Simulation summary

harmonic transition-state theory on RPBE//rev-vdW-DF2 run on HCOOH* dissociation to HCOO* and H* on Ir(111) with 1.9 preadsorbed methylcyclopentadienyl groups per nm², surface cell area 1.61 nm² finished: log10 kb (s⁻¹ per site, unit coverages) at 300 °C = 9.0